{"formula": "baddeleyite-type hafnium(IV) oxide", "case": "complex of a H interstitial and a N interstitial (Hᵢ–Nᵢ), spin state with total moment 0 μB for defect charge +2 and 1 μB for defect charge +1, metastable form of the defect at charge +2", "xc": "DD-r2SCAN", "remark": "a lower electronic state was found; one charge is never the lowest (negative U); one vibration describes it poorly; such values missed their lab check", "S (q = +2, from the q = +1 geometry)": 35, "effective vibrational energy ħΩ of the charge +2 state along the +2/+1 configuration coordinate [meV]": 62, "effective vibrational energy ħΩ of the charge +1 state along the +2/+1 configuration coordinate [meV]": 32}
{"formula": "α-quartz silicon(IV) oxide", "sg": "P3₂21", "case": "S-for-O substitution (SO), M_tot = 0 μ_B at q = +2, M_tot = 1 μ_B at q = +1", "xc": "DFT-HSE06", "remark": "it has rearranged away from the named sites; the same atoms are lower as another defect; one vibration describes it poorly; from an extrapolated curve; such values missed their lab check", "S (q = +2, from the q = +1 geometry)": 42}
{"formula": "beta-trisilicon tetranitride", "sg": "P6₃/m", "case": "Ge-for-N substitution (GeN), at the N site with 3 Si neighbors (average distance 1.74 Å), spin moment 1 μB in the 0 charge state and 0 μB in the -1 charge state, with the 0 charge state in a metastable structure", "xc": "DFT-HSE06", "remark": "one charge is never the lowest (negative U); it has rearranged away from the named sites; one vibration describes it poorly; such values missed their lab check", "S (q = 0, from the q = -1 geometry)": 59, "effective vibrational energy ħΩ of the charge 0 state along the 0/-1 configuration coordinate [meV]": 15, "S (q = -1, from the q = 0 geometry)": 68, "effective vibrational energy ħΩ of the charge -1 state along the 0/-1 configuration coordinate [meV]": 18, "spectral width of the emission at T = 0 K (e⁻ capture, initial q = 0) [eV]": 0.47}